r2SCAN predicts that an O atom (bonded to 2 In and 2 Zn; 3.13 Å from the defect) at an O vacancy holding two H (charge 0; as two H on metals; the missing O was bonded to 1 In and 3 Zn; nearest metals Zn at 1.9 Å, Zn at 2.0 Å, In at 2.1 Å, Zn at 2.7 Å and Zn at 2.9 Å) in indium zinc oxide (amorphous, 1 In per 2 Zn) (remark: not checked against measurements; a learned potential made the glass; with the core hole its sign may differ) has an O 1s BE shift (initial state only) vs. mean O BE of the defect-free film of 0.31 eV and a change in the atom's initial-state O 1s binding energy on introducing the defect of 0.01 eV.